{"compound": "NbSi2", "space_group": "P6222", "system": "dissolved Ca, rich limits set by the pure elements or spontaneous vacancies, ignoring other compounds", "method": "r2SCAN meta-GGA", "remark": "this method missed its lab check", "Nb-rich equilibrium activation enthalpy of diffusion via V_Si, with its most stable site as the zero of energy [eV]": 2.03, "activation energy for Si-vacancy-mediated diffusion at equilibrium under Si-rich conditions, referenced to the most stable site [eV]": 4.49}
{"compound": "hexagonal Pd2Si (palladium silicide)", "space_group": "P-62m, No. 189", "system": "He trapped at a vacancy of Pd, most stable inequivalent Pd site, He with 5 Si + 12 Pd neighbours, including the vacancy formation energy, gaseous He reference, Pd removed to elemental Pd", "method": "RPBE on rescaled r2SCAN geometries", "remark": "not checked against measurements", "solution energy without ZPE correction [eV]": 2.42, "heat of solution with the ZPE correction calculated in r2SCAN [eV]": 2.50}
{"compound": "α-quartz germanium dioxide", "system": "pair made of hafnium substituting for germanium and aluminum substituting for germanium, charge 0, spin 1/2, about C1 symmetry, nucleus: Al with 4 O at 1.71 to 1.81 Å, part of the defect, 1.81 Å from the atom with the most spin", "method": "r2SCAN on HSE06 geometries", "remark": "HSE06, which gave the structure, may spread the hole too far", "quadrupole coupling constant CQ(²⁷Al) [MHz]": 12.8, "integrated spin magnetization in the atom's Voronoi volume [electrons]": -0.013}
{"compound": "Zn solute at the Σ13 (510)/[001] symmetrical tilt grain boundary of fcc Cu", "system": "solute coverage of one atom per 0.98 nm²", "method": "GGA-PBEsol", "remark": "only its sign in r2SCAN was checked against measurements", "Rice-Wang ΔW_sep per solute, no solute migration to a better surface site after cleavage (< 0 embrittling) [eV]": -0.05}
{"compound": "H2O2/F⁻ oxidation of the Si-Si bond in the silicon cluster model SiH(OH)2-SiH3, in water", "system": "1 mol dm⁻³ preassociated etchant, 3 further water molecules treated explicitly, oxidation in more than one elementary step", "method": "r2SCAN-D4/SMD//B3LYP-D4", "remark": "this method missed its lab check", "Gibbs free energy barrier at 25 °C (largest rise from the reactants or any preceding minimum) [kJ/mol]": 53.6, "log10 of the per-bond transition state theory rate in s⁻¹ at 25 °C with 1 M preformed etchant complex": 3.4}
{"compound": "gas-phase ion-pair formation e⁻ + Hf(NMe2)2(OH)2 → Hf(NMe2)(OH)2⁻ + NMe2⁺ (rearranged) + e⁻", "method": "PBE0-D3(BJ)//ωB97X-D3(BJ)", "remark": "not checked against measurements", "thermochemical threshold at 0 K [eV]": 9.37}
{"compound": "clean (110) facet of In0.5Ga0.5As", "system": "etch step CHF3(g) → CHF2 (on 1 As) + F (on 1 Ga) (CHF3 breaking its C-F bond), 1.46 nm² supercell", "method": "r2SCAN+rVV10", "remark": "the alloy is an ordered stand-in; charges from the smooth valence density", "sum of the Bader charges of the atoms from the gas phase at the TS [e]": -0.24, "total Bader charge Q of the gas-derived atoms in the adsorbed-product structure [e]": -1.00}
{"compound": "α-cristobalite SiO2(101) with 4.9 single silanols per nm²", "system": "surface O atom (bonded to Si, and to Zr of the adsorbate; 0.4 Å below the adsorbate-free surface's top heavy atom) beside the adsorbed product of the step O-Zr(NMe2)3* + O → O-Zr(NMe2)2(NMeCH2)* + OH (earlier: Zr(NMe2)4 binds at O-H and loses NMe2 as HNMe2), coverage 0.61 per nm²", "method": "HSE06 ΔSCF on r2SCAN+rVV10 geometries", "remark": "its lab check passed, but had no case like this; the product may have lower forms", "O 1s core ionization energy (relative to the vacuum level of the surface with no adsorbate, calibrated using one experimental peak) [eV]": 536.14, "binding energy offset of the oxygen 1s photoemission peak from the substrate's own peak [eV]": -1.81}